Computed values

Task: estimate the DFT-r2SCAN result for monoclinic Rb2Hf2O5 (space group C2/m).
Answer: density 5.88 g/cm³, energy above competing phases 67 meV/atom and cohesive energy 6.17 eV/atom

Q: What does DD-RSH-CAM with spin-orbit coupling give for LaBiAl2O6 (space group Cmc21)?
A: The calculated band gap is 5.39 eV.

Task: estimate the DFT-HSE06 result for orthorhombic Sr3Sn2O7 (space group Cmc2_1).
Answer: calculated least direct gap 4.26 eV and calculated band gap with spin-orbit coupling 4.12 eV

Task: estimate the DFT-PBEsol result for Fe3Co3As (space group R-3m).
Answer: volume 12.6 Å³ per atom

Q: What does r2SCAN+rVV10 give for triclinic NbReO6 (space group P-1)?
A: The net magnetic moment is 0.00 μB per atom.

Task: estimate the DFT-HSE06 result for scheelite-type YAsO4 (space group I4_1/a).
Answer: calculated band gap 6.11 eV

Q: What does DFT-HSE06 give for triclinic PbIn15O24 (space group P-1)?
A: The density is 7.27 g/cm³ and the energy above competing phases is 19 meV/atom.

Task: estimate the DFT-PBEsol result for cubic La3AsTe3 (space group P2_13).
Answer: shear modulus 35 GPa and Young's modulus 88 GPa